Simulation summary

LAK on r²SCAN geometries gives an In atom (bonded to 4 O; to 5 O without the defect; 2.56 Å from the defect) at an O vacancy (charge +2; the missing O was bonded to 3 In and 1 Zn; nearest metals In at 2.0 Å, Zn at 2.4 Å, In at 2.5 Å, In at 2.6 Å and Zn at 3.2 Å) in amorphous indium-zinc oxide (2:1 In:Zn) (remark: such values missed their lab check, which had only other elements; a learned potential made the glass) a ¹¹⁵In quadrupolar coupling constant C_Q of 243 MHz.

DD-PBE0 on HSE06 geometries predicts that a sulfur–nitrogen defect pair (S_C–N_C) in carbon (Fd-3m) (charge +2, spin 1/2, about C3v symmetry, nucleus: C with 1 N at 1.49 Å and 3 C at 1.52 to 1.56 Å, 1.49 Å from the atom with the most spin, mean of 3 alike) has a ¹³C isotropic hyperfine parameter a_iso of -5.32 MHz, a dipolar part of the ¹³C hyperfine interaction, (A∥ − A_iso)/2 of 1.10 MHz and a net unpaired spin inside the atomic Voronoi polyhedron of -0.004 electrons.